Calculations on the dissociation of adsorbed NH₃ into adsorbed NH₂ and H on CH₂CHCHCH₂-precovered Mo(110) (1.8 CH₂CHCHCH₂ per nm²) (cell cross-section 1.12 nm^2) with optB88-vdW//rev-vdW-DF2 (remark: the same calculation in rev-vdW-DF2 missed its lab check on clean surfaces' barriers; the layer has a lower arrangement that the search missed; any barrier to entering the layer is left out) yield an energy of the transition state relative to the gas-phase reactant of -0.19 eV.

Calculations on the reaction Ir(C2H4)2(Cp)* → Ir(cyclo[CCHCHCHCH])(C2H4)2* + H* on Ir(111) precovered with 3.7 NH per nm² (cell cross-section 1.61 nm^2) with RPBE//rev-vdW-DF2 (remark: the layer has a lower arrangement that the search missed; the layer rearranges into a lower form than its reference; the search may have missed a lower arrangement of the layer; any barrier to entering the layer is left out) yield an energy of the transition state relative to the gas-phase reactant of 0.98 eV.

Calculations on the elementary step Ru(acac)2(CO)₂(ads) → Ru(CH₃C(O)CHC(CH₂)O)(acac)(CO)₂(ads) + H(ads) on C₂H₅-precovered Ru(0001) (4.4 C₂H₅/nm²) (1.59 nm² cell, acac: acetylacetonate) with rev-vdW-DF2 (remark: this method missed its lab check on clean surfaces' barriers; the layer rearranges into a higher form than its reference, and a lower one may exist; the search may have missed a lower arrangement of the layer; any barrier to entering the layer is left out) yield an energy of the transition state relative to the gas-phase reactant of -1.42 eV.

Calculations on CH₃OH(ad) → CH₂OH(ad) + H(ad) on Cp/Rh(111) (Cp precoverage 1.9 × 10¹⁴ cm⁻²) (cell cross-section 1.57 nm^2) with optB88-vdW//rev-vdW-DF2 (remark: the same calculation in rev-vdW-DF2 missed its lab check on clean surfaces' barriers; any barrier to entering the layer is left out) yield an energy of the transition state relative to the gas-phase reactant of 0.15 eV.